DFT results

crystal, symmetry, theory, heat of formation [eV/atom]
tetragonal Be2CdZn2Se5, I-4m2, r2SCAN, -0.82